Calculated properties

[GGA-PBEsol] LaGa2 in P6/mmm, no. 191, -0.75% isotropic strain within the (0001) plane: cell parameter a = 4.263 angstrom, c-axis lattice parameter = 4.393 angstrom, density = 6.684 g/cm³, average nearest-neighbor distance = 2.741 angstrom, minimum first-shell distance around La = 3.299 angstrom, longest La–neighbour distance in the first coordination sphere = 3.299 angstrom [measured: unstrained LaGa2 (AlB2 type, P6/mmm): a = 4.32, c = 4.4 Å]
[GGA-PBEsol] Li2NbBiO6 in R-3, no. 148, +1.5% strain applied along the [0001] axis: cell parameter a = 5.186 angstrom, c-axis lattice parameter = 14.53 angstrom, density = 6.062 g/cm³, average nearest-neighbor distance = 1.976 angstrom, minimum first-shell distance around Bi = 2.115 angstrom, longest Bi–neighbour distance in the first coordination sphere = 2.115 angstrom
[GGA-PBEsol] AgCuO4 in Amm2, no. 38: cell parameter a = 4.290 angstrom, lattice parameter b = 2.932 angstrom, c-axis lattice parameter = 9.944 angstrom, density = 6.251 g/cm³, average nearest-neighbor distance = 1.953 angstrom
[GGA-PBE] Cr4Tl13Si4 in Imm2, no. 44: cell parameter a = 9.031 angstrom, lattice parameter b = 9.033 angstrom, c-axis lattice parameter = 12.79 angstrom